First-principles data

perovskite SrTiO3 with 1 Ba for Sr and 1 Zr for Ti in 8 formula units, one quasi-random cell, stress-free; DFT (LDA) (remark: not checked against measurements); energy measured from the phase-separated perovskites 0.875 SrTiO3 + 0.125 BaZrO3: 75.6 meV per formula unit